Calculated properties

Task: estimate the r²SCAN result for a Ti(C) center in silicon carbodiimide nitride (Aea2).
Answer: minimum Ti–N interatomic distance in charge state -1 1.78 Å, magnitude of the Ti displacement from its lattice site for defect charge -1 1.16 Å, minimum Ti–N interatomic distance in charge state -2 1.77 Å, magnitude of the Ti displacement from its lattice site for defect charge -2 1.27 Å, minimum Ti–N interatomic distance in charge state -3 1.84 Å and magnitude of the Ti displacement from its lattice site for defect charge -3 1.14 Å